When GeH4 adsorbed on bare NiSi(010), in the setting Pnma, whose b is the shortest axis (coverage 0.89 per nm², intact) is calculated with RPBE (remark: partly dissociated, with a bond stretched by over 18%; the thin slab distorts; the surface is metastable, as it has a lower form; at best metastable, as a reacted form is lower in r2SCAN+rVV10), the d_min(Ge_ads-Ni_surf) is 2.40 Å.